Simulation summary

Within GGA-PBEsol, trigonal Rh₃Si₂ (P3̄m1) ((101̄0) biaxial strain, ε = -3%) is found to have an average volume per atom of 13.4 Å3/atom.